Simulation summary

crystal, functional, remark, "log10 k at 100 °C (high-pressure limit, k in cm³ molecule⁻¹ s⁻¹)", "log10 k at 200 °C (high-pressure limit, k in cm³ molecule⁻¹ s⁻¹)", "log10 k at 300 °C (high-pressure limit, k in cm³ molecule⁻¹ s⁻¹)", "log10 k at 400 °C (high-pressure limit, k in cm³ molecule⁻¹ s⁻¹)"
gas-phase reaction Si(CH₃)₃(N(CH₃)₂) + HBr = SiBr(CH₃)₂(N(CH₃)₂) + CH₄, transition-state theory with Eckart tunneling on PBE0-D3(BJ)//ωB97X-D3(BJ), the same calculation in ωB97M-V missed its lab check on rates, -28.0, -25.0, -23.1, -21.7
gas-phase oxidative addition Rh(EtCp)(CO) + CH4 → RhH(EtCp)(CH3)(CO), transition-state theory with Eckart tunneling on PBE0-D3(BJ)//ωB97X-D3(BJ), "the same calculation in ωB97M-V missed its lab check on rates; overstated, as the saddle lies below the reactants; may be far slower at low pressure", -9.6, -10.2, -10.7, -11.0
gas-phase protolysis TaH2(CH3O)Cp2 + CH3OH → TaH(CH3O)2Cp2 + H2, transition-state theory with Eckart tunneling on PW6B95-D3(BJ)//ωB97X-D3(BJ), "the same calculation in ωB97M-V missed its lab check on rates; part of the path wasn't followed, so the barrier may be higher", -27.6, -24.8, -23.0, -21.7
"ZrCl₄ + CH₃C(O)OH → Zr(CH₃C(O)O)Cl₃ + HCl (protonolysis, gas phase)", transition-state theory with Eckart tunneling on PBE0-D3(BJ)//ωB97X-D3(BJ), the same calculation in ωB97M-V missed its lab check on rates, -14.9, -14.8, -14.7, -14.6